Simulation summary

an adatom of Au on free-standing monolayer WS2 (2H) under 4% biaxial tension
functional: rev-vdW-DF2
equilibrium charge state at midgap: 0.00 e

bare Rh(111), surface Rh atom (bonded to 9 Rh, and to C of the adsorbate; 0.1 Å above the adsorbate-free surface's top heavy atom) beside intact adsorbed CF3, coverage 1.01 per nm²
functional: RPBE ΔSCF on r2SCAN+rVV10 geometries
remark: its lab check passed, but had no case like this
BE(Rh 3d5/2) relative to the Fermi edge with single-line experimental calibration: 307.21 eV
Rh 3d5/2 core-level shift with respect to the substrate line: -0.01 eV

the gas-phase ion-pair formation e⁻ + InH3(NCMe) → InH2(NCMe)⁺ + H⁻ + e⁻, NCMe: acetonitrile
functional: ωB97M-V//ωB97X-D3(BJ)
remark: not checked against measurements
thermochemical threshold at 0 K: 7.71 eV

dipolar dissociation (DD) channel e⁻ + SiF3(NCO) → [NCO]⁻ + [SiF3]⁺ + e⁻ (gas phase)
functional: B2GP-PLYP-D3(BJ)//ωB97X-D3(BJ)
remark: not checked against measurements
thermochemical threshold at 0 K: 11.06 eV

InGaZnO4 [P2/m, monoclinic], nearest-neighbor V_Zn–Sn_Ga pair, Ga/Zn row ordering, q = -1
functional: DFT-r2SCAN
average partial charge from Bader analysis of 2 oxygen atoms 2.9 Å away from the defect center: -1.29 e
partial charge q from Bader analysis of one O atom 3.4 Å away from the defect center, the lower in signed value of 2 types there: -1.30 e
O QTAIM charge (single atom, 3.4 Å from the defect centre, higher-valued of 2 site types there): -1.22 e
net Bader charge of one gallium atom located 3.6 Å from the centre of the defect: 1.92 e
net Bader charge of one oxygen atom located 3.6 Å from the centre of the defect: -1.31 e
net Bader charge of one gallium atom located 3.7 Å from the centre of the defect: 1.92 e

Al(CH3)Br(ads) → Al(CH3)(ads) + Br(ads) on the W(110) surface
functional: harmonic transition-state theory on RPBE//rev-vdW-DF2
log10 of the reverse rate constant in s⁻¹ at 300 °C, per site at unit coverages: 8.6

ligand loss from Mo(N(CH3)2)2* to give Mo(N(CH3)2)* and N(CH3)2* on Mo(110)
functional: r2SCAN+rVV10//rev-vdW-DF2
remark: this method puts whole depositions too far uphill
ΔE_rxn (species adsorbed separately): 0.59 eV

rhombohedral InGaZnO4 (R3m) with Sb substituting for 11.1% of the Zn (1.4×10²¹ dopants per cm³), Ga/Zn layer-ordered crystal, periodic neutral dopants, pristine r2SCAN cell, no SOC
functional: LAK on r2SCAN geometries
remark: the same calculation in HSE06 missed its lab check
cc component of the optical mass tensor for undoped host bands rigidly filled to the same electron density: 0.518 m₀
conductivity effective mass perpendicular to c (pristine host, rigid-band model, same electron density): 0.444 m₀

complexation reaction [NiF2(H2O)4] + F⁻ ⇌ [NiF3(H2O)3]⁻ + H2O in aqueous solution
functional: ωB97M-V/SMD//B3LYP-D4 with no outer waters
remark: this method missed its lab check; the method's mean absolute error on like measurements is 8.1 log units
decadic logarithm of the complexation constant at 25 °C: 7.7
standard reaction free energy ΔG° at 25 °C: -43.9 kJ/mol

diamond cubic Si [Fd-3m, cubic], Be_Si center, charge -1, spin 1/2, about C3v symmetry, nucleus: Si with 1 Be at 2.20 Å and 3 Si at 2.35 to 2.37 Å, 3.65 Å from the atom with the most spin, mean of 3 alike
functional: PBEsol on HSE06 geometries
remark: probably depends on the cell's size
Voronoi spin population of the atom: 0.020 electrons

silyl-transfer reaction Ti(CH3)Cl3 + Si2H6 → Ti(SiH3)Cl3 + SiH3CH3 in the gas phase
functional: PW6B95-D3(BJ)//ωB97X-D3(BJ)
remark: not checked against measurements; a lower saddle may exist
Δ‡H at 298 K (singlet PES, referenced to separated reactants): 124.0 kJ/mol

reaction C2H4* + O* → CH2CH* + OH* on the Ni(111) surface
functional: harmonic transition-state theory on optB88-vdW//rev-vdW-DF2
remark: the same calculation in rev-vdW-DF2 missed its lab check on barriers
lg(k_f/s⁻¹) at 200 °C, site-normalised, unit coverages: 0.5
lg(k_f/s⁻¹) at 300 °C, site-normalised, unit coverages: 2.7
lg(k_f/s⁻¹) at 400 °C, site-normalised, unit coverages: 4.2
log10 of the reverse rate constant in s⁻¹ at 300 °C, per site at unit coverages: 4.7

hydroxylated monoclinic HfO2(-111) (2.3 terminal OH and 2.3 bridging OH per nm²) with adsorbed SiH3Cl, coverage 0.76 per nm², reacted: split into SiH3 (on Hf and O) and Cl (on Hf), 1 Si-Cl bond opened
functional: RPBE-D3//r2SCAN+rVV10
remark: not checked against measurements; other products may be lower
reactive adsorption energy from the gas (negative if exothermic): -1.26 eV

gaseous WMe5, name: pentamethyltungsten
functional: ωB97X-D3(BJ)
distance from the W centre to the nearest ligand C atom: 2.085 Å
max. central atom-ligand distance d(W-C): 2.129 Å
smallest angle subtended at tungsten by two bonded carbon atoms: 80 °
widest C–W–C angle: 134 °

Si0.5Ge0.5(100)-(2×1) with one F per dimer atom, etch step F2(g) → F (on a further Ge) + F (on its neighbour Si and the site's own Ge), with the surface's Si-Ge (the named bond) parted (the first reaction of F2 near the Ge-Si back bond of (*Si)2(*SiF)GeF), at a site where one Si atom starts bonded to Si at 2.35, Ge at 2.39, Ge at 2.40, Ge at 2.40 Å, 1.22 nm² cell
functional: RPBE//r2SCAN+rVV10
remark: not checked against measurements; one random arrangement of the alloy
adsorption energy of the reactant in the initial state, negative when bound: 0.18 eV
reaction energy from the separated reactants to the product: -4.16 eV

pristine (100) surface of TiN, inhibitor layer of methoxytrimethylsilane (bound by SiMe3(OMe) → SiC4H11O* + ½ H2), 1.78 nm² surface unit cell
functional: RPBE//r2SCAN+rVV10
remark: r2SCAN+rVV10 missed its lab check on layers' densities and losses; its electronic state is in doubt; this layer may not form
reaction energy per molecule for raising the grafting density from 0 to 0.6 nm⁻²: 0.68 eV
reaction energy per molecule for raising the grafting density from 0.6 to 1.1 nm⁻²: 0.82 eV
reaction energy per molecule for raising the grafting density from 1.1 to 1.7 nm⁻²: 0.58 eV
reaction energy per molecule for raising the grafting density from 1.7 to 2.2 nm⁻²: 0.89 eV
reaction energy per molecule for raising the grafting density from 2.2 to 2.8 nm⁻²: 2.93 eV

Σ75 (7-51)[11-2] symmetric tilt grain boundary in fcc Ir
functional: DFT-PBEsol
remark: not checked against measurements
work of separation into two free surfaces: 4.98 J/m^2

a (111) superlattice of perovskite SrTiO3 and BaTiO3, 2 and 2 cation planes in turn, stress-free, space group Cm, pseudocubic axes a ≤ b ≤ c
functional: PBEsol on r2SCAN+rVV10 geometries
remark: this method missed its lab check
electronic dielectric constant along a: 6.15
optical dielectric constant along the b axis: 6.12
optical permittivity ε_∞ along c: 6.07

gas-phase dissociation ZnMe(SMe)⁻ → ZnMe⁻ + SMe
functional: ωB97M-V//ωB97X-D3(BJ)
remark: not checked against measurements; the ion is at best metastable
energy change on dissociation at 0 K: 2.56 eV

amorphous AlF3, reaction Al(hfac)2* + F* → Al vacancy + AlF(hfac)2(g) at a top Al atom (originally bonded to 5 F), surface unit cell of 1.39 nm²
functional: HSE06-D3(BJ)//r2SCAN+rVV10
remark: not checked against measurements; crowded by its periodic images; one site of one small amorphous model
desorption energy of the volatile etch product: 3.39 eV

amorphous SiO2 with a surface OH density of 4.1 nm⁻², Si atom (bonded to 2 F, and to O of the surface) of intact adsorbed SiF2, adsorbate coverage of 0.69 per nm²
functional: r2SCAN ΔSCF on r2SCAN+rVV10 geometries
remark: not checked against measurements; one small patch, and a learned potential made the glass; the surface is metastable, as it has a lower form; at best metastable, as a reacted form is lower
ΔE_B(Si 2p3/2) relative to Si bound to 2 F in SiF2(g): -2.24 eV
initial-state contribution to the Si 2p3/2 core-level shift relative to Si bonded to 2 F in gas-phase SiF2: -0.95 eV
electronic relaxation part of the silicon 2p3/2 XPS shift, referenced to Si attached to 2 F in SiF2 vapour: -1.29 eV

aqueous cleavage of the Hf-O bond of Hf(OH)3-OAl(OH)2(H2O) (a cluster model of doped or mixed HfO2) by H2O2 (keeping its O-O bond), explicit solvation by 3 further H2O, 1 mol dm⁻³ etchant, mechanism in which the metal first coordinates the new ligand
functional: LC-ωPBE-D3(BJ)/SMD//B3LYP-D4
remark: this method missed its lab check; the change with temperature is unreliable; the metal has fewer neighbors than in many solids, so may react far more easily than its film; the metal may hold too few waters; ωB97M-V's barriers on metals are below measured ones; forms with a further bridge, which can be much lower, were left out
log10(k_Eyring/s⁻¹) per bond at 80 °C with 1 mol/L etchant: 5.3

Ga at the fcc Ag Σ9 (221)[1-10] symmetric tilt GB, solute replacing Ag at 0.6 Å from the GB plane, coverage of 1 atom per 0.76 nm²
functional: DFT-r2SCAN
remark: this method missed its lab check
ΔE_seg (bulk Ag substitutional reference, negative = exothermic segregation): -0.20 eV

adsorbate-free (111) surface of CoSi2 with Si/Co/Si as its top three atomic layers, N atom (in N2; bonded to N, and to Co of the surface) of reacted N2O (split into N2 (on Co) and O (on Si)), adsorbate coverage of 0.91 per nm²
functional: RPBE ΔSCF on r2SCAN+rVV10 geometries
remark: not checked against measurements; other products may be lower
core-level N 1s binding-energy shift (relative to N bonded to N and O in gaseous N2O, after adding the adsorbate-free surface's work function): -7.21 eV

bare, unpassivated (110) NiAl, surface Al atom (bonded to 6 Ni and 2 Al, and to 2 F and N of the adsorbate; 0.4 Å above the adsorbate-free surface's top heavy atom) beside reacted NF3 (split into N (on Al and Ni) and 3 × F (on Al)), adsorbate coverage of 1.08 per nm²
functional: RPBE ΔSCF on r2SCAN+rVV10 geometries
remark: its lab check passed, but had no case like this; other products may be lower
Al 2p3/2 core-level shift with respect to the substrate line: 1.55 eV

GaN [P63mc], wurtzite structure, under a constant hydrostatic pressure of 8 GPa, in shear on (0001) along [1-100], other stresses relaxed, stress and strain counted from the hydrostatic state
functional: DFT-r2SCAN
lowest phonon frequency on a small supercell's q-grid at shear strain γ = 31.5% (zone-center acoustic modes omitted, negative for an unstable mode): 1.20 THz

In-Zn-O in the amorphous phase (In:Zn at. ratio 1:2), Zn atom (bonded to 4 O at 1.97 to 2.07 Å), quenched, defect-free, sample ID 1
functional: LAK on r2SCAN geometries
remark: such values missed their lab check; a learned potential made the glass
⁶⁷Zn quadrupolar coupling constant C_Q: -17.5 MHz

pair of neutral Cr and Ag atoms in vacuum, energetically most favorable electronic state identified
functional: scalar-relativistic r2SCAN
energy of the highest occupied orbital at an internuclear distance of 0.25 Å: -1.33 eV
energy of the highest occupied orbital at an internuclear distance of 0.3 Å: -3.00 eV
energy of the highest occupied orbital at an internuclear distance of 0.35 Å: -4.28 eV
energy of the highest occupied orbital at an internuclear distance of 0.4 Å: -4.86 eV
energy of the highest occupied orbital at an internuclear distance of 0.45 Å: -4.68 eV
energy of the highest occupied orbital at an internuclear distance of 0.5 Å: -4.31 eV

gas-phase formation of TaClF4 and TiCl3F from TaF5 and TiCl4 via ligand exchange
functional: collision-limit rate theory on ωB97M-V//ωB97X-D3(BJ)
remark: not checked against measurements; no saddle was found, and the real rate may be far lower
base-10 logarithm of an upper limit to the limiting high-pressure rate constant k_∞ in cm³ molecule⁻¹ s⁻¹ at 100 °C: -9.8
base-10 logarithm of an upper limit to the limiting high-pressure rate constant k_∞ in cm³ molecule⁻¹ s⁻¹ at 200 °C: -9.7
base-10 logarithm of an upper limit to the limiting high-pressure rate constant k_∞ in cm³ molecule⁻¹ s⁻¹ at 300 °C: -9.7
base-10 logarithm of an upper limit to the limiting high-pressure rate constant k_∞ in cm³ molecule⁻¹ s⁻¹ at 400 °C: -9.6

reaction Pt(cod)* → Pt(cyclo[CH2CH2CHCHCH2CHCHCH])* + H* on Si-terminated PtSi(011) (axes b < a < c), cod: 1,5-cyclooctadiene
functional: optB88-vdW//rev-vdW-DF2
remark: the same calculation in rev-vdW-DF2 missed its lab check
energy barrier for the surface reaction from the adsorbed initial state: 1.12 eV

bare (010) surface of NiSi (space group Pnma, b < a and b < c), C atom (bonded to 2 C and N; one of 2 alike) of intact adsorbed benzotriazole, adsorbate coverage of 0.89 per nm²
functional: r2SCAN on r2SCAN+rVV10 geometries
remark: the thin slab distorts; the surface is metastable, as it has a lower form
Bader atomic charge q(C) in the electronic ground state: 0.34 e
Bader charge on core-ionised C, counting the hole's positive charge: -0.87 e
Bader electrons gained by the adsorbate upon core-hole creation (overestimates the charge transfer): 0.61

4H-SiC, F_C center, 4H polytype, charge 0, Cs symmetry, local vibrational mode: the only one, mainly a stretch of Si-F, in a phonon gap
functional: RPBE at r2SCAN's lattice
remark: its lab check passed, but had no case like this
harmonic wavenumber ν̃: 603 cm-1